- ordered Sc0.8In0.2N in I4/mmm, no. 139, (110) slab, 4.5 Å thick: WC (remark: doubtful: it includes the strain energy of another functional's geometry) surface formation energy 1.3 J/m^2
- CrWN2 in Pmm2: GGA-PBE electronic DOS in a window of about ±0.4 eV centered on the Fermi energy 0.636 states/eV per atom